DFT results

Compound  Symmetry  System  Functional  Remark  Result
Ga4Al4P3As5  Pm  neutral Al-on-As antisite (site 1 of 5), 32-atom cell, from the pure elements  GGA-PBEsol  doubtful  formation enthalpy 3.00 eV
CdI2-type ferrous bromide  -  2D sheet, 2 ML  r²SCAN  -  vacuum work function 5.23 eV